First-principles data

Sb₃AsTe₃ (R3̄m) by r2SCAN+rVV10 → electrons per atom (filled shells, Sb 5s) 1.9, band centre from the Fermi level (filled shells, Sb 5s) -9.48 eV, electrons per atom (filled shells, Sb 5p) 2.8, band centre from the Fermi level (filled shells, Sb 5p) -4.18 eV, electrons per atom (filled shells, As 4s) 1.8, band centre from the Fermi level (filled shells, As 4s) -11.01 eV